{"compound": "TaHfSiGe", "space_group": "P21/m", "method": "r2SCAN", "mean distance from the Ta site to its 7 nearest neighbours [Å]": 2.695}